First-principles data

N2 as a molecular interstitial in an amorphous oxide with cation composition In:Zn = 1:3, sites beside voids, averaged; HSE06 (relaxed in HSE06) + transition-state theory with r²SCAN prefactors (remark: a learned potential made the glass; not checked against measurements; a lower hop is often missed; one hop doesn't show how mobile it is); log10 of the lowest-barrier hop rate per second for N2 migration, charge 0, at 100 °C -6.7; log10 of the lowest-barrier hop rate per second for N2 migration, charge 0, at 250 °C -1.0; log10 of the lowest-barrier hop rate per second for N2 migration, charge 0, at 400 °C 2.1
aqueous conversion of [TeO(C3H2O4)(OH)4]²⁻ (octahedral, singlet, ligand bound by 1 carboxyl O) to [TeO2(C3H2O4)(OH)2]²⁻ (octahedral, singlet, ligand bound by 2 carboxyl O), balanced by liquid water; ligand, in any protonation state: malonate; PBE0-D3(BJ)/SMD//B3LYP-D4 with no outer waters (remark: not checked against measurements); ΔG⦵ at 25 °C 17.1 kJ/mol
the reaction Rh(CH2CHCH2)3* + O* → Rh(CH2CHCH2)2* + CH2CH(CH2)O* on Rh(211) precovered with 7.9 O per nm², 1.78 nm² cell; harmonic transition-state theory on optB88-vdW//rev-vdW-DF2 (remark: the same calculation in rev-vdW-DF2 missed its lab check on clean surfaces' barriers; the layer rearranges into a higher form than its reference, and a lower one may exist; the barrier may be far too high, as the path may not begin at the reactant's lowest pose; the surface itself rearranges; only an estimate, as no saddle converged; may be too fast, as any rise to the separated fragments isn't counted); log10 of the site-normalized forward rate constant in s⁻¹ at unit coverages, 200 °C -9.9; log10 of the site-normalized forward rate constant in s⁻¹ at unit coverages, 300 °C -5.7; log10 of the site-normalized forward rate constant in s⁻¹ at unit coverages, 400 °C -2.7
wurtzite Al0.67Sc0.33N with Ca on 8.33% of the cation sites and Ti on 8.33% of the cation sites, stress-free, one quasi-random Al24Sc16Ti4Ca4N48 cell; GGA-PBEsol; ε⊥^S (static, E ⊥ c) 11.15; low-frequency dielectric constant for E ∥ c, clamped cell 17.05
ScAl (Pm-3m), vacancy-assisted Co migration, substitutional on the Sc site, paired with a Sc vacancy, chemical potentials limited by the elemental phases or spontaneous vacancy formation, competing compounds neglected; optB86b-vdW on r²SCAN geometries (remark: the same calculation in r2SCAN missed its lab check; the whole cell distorts, so it may depend on the cell's size; may not be converged with the cell's size; diffusion in real samples may be far faster); activation energy of diffusion with equilibrium vacancies, Sc-rich 2.40 eV; activation energy of diffusion with equilibrium vacancies, Al-rich 1.45 eV
amorphous multicomponent oxide with In, Ga and Zn cations in a mole ratio of 2:3:1, Ga atom (bonded to 5 O at 1.87 to 2.11 Å), quenched sample no. 6, free of defects; HSE06 on r²SCAN geometries (remark: such values missed their lab check; a learned potential made the glass); ⁷¹Ga QCC (C_Q) -14.2 MHz
a single Y adatom on bare TiN(111), ending in Ti; transition-state theory on rev-vdW-DF2 (remark: the same calculation in r2SCAN+rVV10 missed its lab check on barriers; the program warned about an electronic state; only a scale, as the barrier is under 3 kT); hopping rate per path in the easiest direction at 25 °C 9.5e+10 s⁻¹; hopping rate per path in the easiest direction at 100 °C 1.5e+11 s⁻¹; hopping rate per path in the easiest direction at 250 °C 2.6e+11 s⁻¹; hopping rate per path in the easiest direction at 400 °C 3.5e+11 s⁻¹
cleavage of the Al–O bond by H3PO4 in water for the AlF2(H2O)-OAl(OH)2(H2O) cluster model of Al2O3, 3 added explicit waters, c(etchant) = 1 mol/L, via initial addition of the new group to the metal; r²SCAN-D4/SMD//B3LYP-D4 (remark: this method missed its lab check; includes the metal's uptake of water; the metal may hold too few waters; forms with a further bridge, which can be much lower, were left out); free energy of the pre-reaction complex with respect to the isolated reactants at 25 °C -59.5 kJ/mol; free energy of the Al–O bond-forming transition state TS1 relative to the isolated reactants at 25 °C -28.7 kJ/mol; G(intermediate) − G(separated reactants) at 25 °C (bond intact, new non-aqua ligand on the metal) -67.0 kJ/mol; Gibbs free energy of TS2 (Al–O bond cleavage) relative to the separated reactants at 25 °C -28.6 kJ/mol; Gibbs free energy of the product complex relative to the separated reactants at 25 °C -62.6 kJ/mol
a-Al2O3 with OH (reconstructed), recoil ejection of H2O from the surface, individual trajectory after a 1.923 eV surface-normal kick toward the vacuum on H2O as a whole, linked to the slab by 1 O–Al bond, its O located 1.98 Å below the uppermost atom, 1.11 nm² cell at 0 K; r²SCAN molecular dynamics (remark: may be off, as the trajectory didn't conserve energy well; a learned potential made the glass); net rise of the H2O over the first 206.8 fs 3.52 angstrom
AlN, B-for-Al substitution next to a Mg-for-Al substitution, charge +1, spin 1, about Cs symmetry, nucleus: Al with 4 N at 1.87 to 1.91 Å, 6.03 Å from the atom with the most spin; HSE (remark: the isotropic part lacks core polarization); isotropic component of the aluminum-27 hyperfine interaction -13.2 MHz; ²⁷Al dipolar hyperfine coupling b (A∥ = a_iso + 2b) 0.83 MHz
Si2N2O (Cmc2_1), F-for-O substitution next to a P-for-Si substitution, charge -1, spin 1/2, about C1 symmetry, nucleus: Si with 1 O at 1.62 Å, 3 N at 1.71 to 1.74 Å and 1 P at 2.49 Å, 2.49 Å from the atom with the most spin; r²SCAN on HSE06 geometries (remark: this charge is never the stable one); integrated spin magnetization in the atom's Voronoi volume 0.089 electrons
surface reaction NH3* + O* → NH2* + OH* on an Mo/Si-terminated tetragonal MoSi2(110) slab; rev-vdW-DF2 (remark: this method missed its lab check); activation barrier with respect to the separately adsorbed reactants 1.02 eV
h-BN (P6_3/mmc), B-on-N antisite defect next to interstitial H, at the measured lattice, charge 0, spin 1/2, about Cs symmetry, nucleus: N with 3 B at 1.43 to 1.46 Å, 2.66 Å from the atom with the most spin, mean of 2 alike; HSE; ¹⁴N principal hyperfine coupling constant (smallest in magnitude) 1.01 MHz; ¹⁴N principal hyperfine coupling constant (middle by magnitude) 1.45 MHz; principal ¹⁴N hyperfine coupling constant of largest magnitude 6.23 MHz; core spin-polarisation contribution to the ¹⁴N Fermi contact term -1.06 MHz
CdTe, Zr-for-Cd substitution, net magnetization 0 μB (q = +2), 1 μB (q = +1); r²SCAN (remark: such barriers missed their lab check, and real ones can be far lower); Eb,n (classical, CC diagram, q = +2 before capture) 0.07 eV; non-radiative electron-capture barrier by Marcus theory, starting from charge state +2 0.07 eV; classical h⁺ capture barrier (CCD curve crossing, q_initial = +1) 0.34 eV; Marcus-theory energy barrier to hole capture, initial charge +1 0.30 eV
Os2Al3 (I4/mmm), free-standing 0.66 nm thick (110) film, 3 atomic layers, 300 K, current along [1-1-1]; r²SCAN (remark: not checked against measurements); ballistic conductance per width G/W at -0.2 eV relative to the Fermi level 4.90 G₀/nm; ballistic conductance per width G/W at -0.1 eV relative to the Fermi level 5.30 G₀/nm; ballistic conductance per width G/W at +0.1 eV relative to the Fermi level 4.88 G₀/nm; ballistic conductance per width G/W at +0.2 eV relative to the Fermi level 4.25 G₀/nm
yttrium at the Σ9 (221)[1-10] symmetric tilt grain boundary in fcc copper, Γ = 1/0.77 atoms/nm²; GGA-PBEsol (remark: only its sign in r2SCAN was checked against measurements); effect of solute on work of separation, per solute atom, Rice-Wang (positive = cohesion-enhancing, negative = embrittling), without solute rearrangement to other surface sites -0.27 eV
Si(111) slab with every first-layer Si terminated by a single OH, C atom (in C2H6In; bonded to 3 H and In; one of 2 alike) of reacted InMe3 (split into C2H7InO (with OH from the slab, with no bond to the surface) and CH3 (on Si)), adsorption density 0.87 nm⁻²; r²SCAN on r²SCAN+rVV10 geometries (remark: an idealized termination; other products may be lower); ground-state q_Bader(C) -0.35 e; Bader charge of C with the core hole (hole charge included) -1.20 e; Bader electrons gained by the adsorbate upon core-hole creation (overestimates the charge transfer) 0.15; spread of the C 1s initial-state shifts across like atoms (highest minus lowest) 0.09 eV
the reaction (CH3)3CNH2* → CH3C(CH2)(CH3)NH2* + H* on Ru(0001) precovered with 4.9 C2H5 per nm², 1.02 nm² cell; r²SCAN+rVV10//rev-vdW-DF2 (remark: the same calculation in rev-vdW-DF2 missed its lab check on clean surfaces' barriers; the layer has a lower arrangement that the search missed; the layer rearranges into a higher form than its reference, and a lower one may exist; the search may have missed a lower arrangement of the layer); ΔETS relative to the clean surface (gas-phase reference for both) 1.14 eV
W (Im-3m), V_W at the ⟨100⟩ edge dislocation, dislocation with b = ⟨100⟩ lying along ⟨011⟩ in the (011) slip plane, defect–image distance 8.9 Å along the line; GGA-PBEsol; lowest-energy site to core center distance 1.6 angstrom; excess Voronoi volume of its most stable site in the clean dislocation core -5.7 %
interstitial O near the SiO2/4H-SiC interfaces on both polar faces (model 3), 1.0 Å into the amorphous SiO2 from interface 1, the Si face, (0001), of 4H-SiC against SiO2, bonded to 2 Si at charge 0, bonded to 2 Si at charge -2; HSE (remark: one site in one model; one charge is only metastable; the defect moves or rebonds away from this site; this method missed its lab check); ε(0/-2) − E_VBM, 4H-SiC 3.66 eV; thermodynamic charge-transition level ε(0/-2) below the conduction-band minimum of 4H-SiC -0.52 eV; 0/-2 CTL referenced to the VBM of amorphous SiO2 6.21 eV; trap depth below the conduction band of amorphous SiO2, 0/-2 transition 1.26 eV
Ge (Fd-3m) doped with 1.56 at.% substitutional V (6.8×10²⁰ cm⁻³), non-SOC calculation, ordered array of neutral impurities, host at its undoped r2SCAN lattice constants, conduction band edge defined at L; r²SCAN (remark: not checked against measurements); VBM position above EF 0.225 eV; εc − εF 0.869 eV
Ruddlesden-Popper Sr5Ti4O13 with 2 Pb for Sr in 2 formula units, lowest arrangement found, stress-free, space group P-1, the ideal Ruddlesden-Popper cell's axes a ≤ b; GGA-PBEsol (remark: not checked against measurements); lattice parameter along the a axis 3.881 angstrom; cell parameter along the b axis 3.910 angstrom; lattice parameter c 36.016 angstrom; V per formula unit 273.19 Å^3; mean octahedron–anion–octahedron bond angle 171.2 degrees; max(abs(α − 90°), abs(β − 90°), abs(γ − 90°)) 1.1 degrees
O vacancy in a-InGaZnO4, 168-atom cell, configuration 8; HSE06 (relaxed in HSE06) + transition-state theory with r²SCAN prefactors (remark: a learned potential made the glass; not checked against measurements; corrected for the glass's own relaxation; a lower path may be missing); log10 of the diffusion pre-exponential factor D0 in cm²/s, charge state +2, 100 to 400 °C -1.7
amorphous indium-gallium oxide (2:1 In:Ga), In atom (bonded to 5 O and 1 H; to 6 O without the defect; 2.23 Å from the defect) at an O vacancy holding one H (charge +1; as H on metal; the missing O was bonded to 2 In and 1 Ga; nearest metals Ga at 2.0 Å, In at 2.1 Å, In at 2.2 Å, In at 3.4 Å and In at 3.6 Å); r²SCAN (remark: not checked against measurements; a learned potential made the glass; includes a lasting rearrangement of the glass; without the cell's charged background, about 0.2 eV higher per unit of positive charge; with the core hole its sign may differ); initial-state contribution to the In 1s binding energy shift from the average over In atoms in the defect-free film 0.28 eV; In 1s binding energy shift without final-state effects, relative to the same atom in the absence of the defect 0.09 eV
clean Co(0001), ordered monolayer of the thiol C6H5F9S (R-SH → RS* + ½ H2, R = 1H,1H,2H,2H-perfluorohexyl), coverage 3.17 molecules nm⁻², 1 per surface cell; BEEF-vdW on rev-vdW-DF2 geometries (remark: this kind of calculation missed its lab check; such changes were mostly too negative); coating-induced work function change -0.52 eV
amorphous multicomponent oxide with In, Ga and Zn cations in a mole ratio of 3:1:1, O atom (bonded to 1 Ga and 2 Zn; 3.15 Å from the defect) at an O vacancy holding one H (charge -1; as H on metal; the missing O was bonded to 2 In and 2 Zn; nearest metals Zn at 1.8 Å, Zn at 1.9 Å, In at 2.1 Å, In at 2.6 Å and Zn at 3.7 Å); HSE06 on r²SCAN geometries (remark: such values missed their lab check; a learned potential made the glass; it may ionize in a larger cell; metals trap two of the electrons, and in HSE06 such forms are almost never as stable as charge +1); C_Q (e²qQ/h) of ¹⁷O 5.42 MHz
polar orthorhombic (Pca21) ZrO2, (101) film at +1% biaxial strain, lowest unconstrained path found for polarization reversal in 32 formula units; GGA-PBEsol (remark: not checked against measurements; its saddle is one of uniform reversal); activation barrier for ferroelectric switching 36.4 meV per formula unit
α-quartz SiO2 (P3221), Ge on Si's site next to a vacancy of O, net spin 1 μB at charge +1 and 0 μB at charge 0, in a metastable form at charge 0; HISS (remark: one charge is never the lowest (negative U); such values missed their lab check); structural relaxation energy of the q = +1 state from the atomic positions of the q = 0 state 1.54 eV; Huang–Rhys S of the final charge state +1 after a vertical transition at the geometry of charge state 0 44; effective vibrational energy ħΩ of the charge +1 state along the +1/0 configuration coordinate 29 meV; structural relaxation energy of the q = 0 state from the atomic positions of the q = +1 state 1.65 eV; Huang–Rhys S of the final charge state 0 after a vertical transition at the geometry of charge state +1 45; effective vibrational energy ħΩ of the charge 0 state along the +1/0 configuration coordinate 31 meV
gaseous NbF5(NCMe), name: (acetonitrile)pentafluoroniobium; PBE0-D3(BJ)//ωB97X-D3(BJ) (remark: not checked against measurements; the ion may have a lower form); AEA (anion consists of loosely bound fragments) 1.51 eV
gas-phase ligand-exchange reaction RhF6 + AlI3 → RhF5I + AlFI2; ωB97X-D3(BJ); interatomic distance R(Al-F) of the newly created bond in the second product 1.64 angstrom; Mayer's bond order for the new aluminum-fluorine bond in the second-listed product 1.14; Hirshfeld charge at the Al center of the second product 0.50 e
amorphous multicomponent oxide with In, Ga and Zn cations in a mole ratio of 1:4:1, O atom (neighbours Ga at 1.87 Å (which has 4 O), Zn at 1.93 Å (4 O), In at 2.23 Å (6 O); 1.43 Å from the defect) at an O vacancy (charge +2; the missing O was bonded to 2 Ga and 1 Zn; nearest metals Zn at 2.0 Å, Ga at 2.3 Å, Ga at 2.6 Å, In at 3.0 Å and Ga at 3.7 Å); HSE06 on r²SCAN geometries (remark: such values missed their lab check; a learned potential made the glass; includes a lasting rearrangement of the glass); C_Q (e²qQ/h) of ¹⁷O 5.66 MHz; EFG asymmetry parameter η 0.76
BP (F-43m); r²SCAN; Bader charge of P on the site beside 4 B -0.68 e; Bader charge of B on the site beside 4 P 0.68 e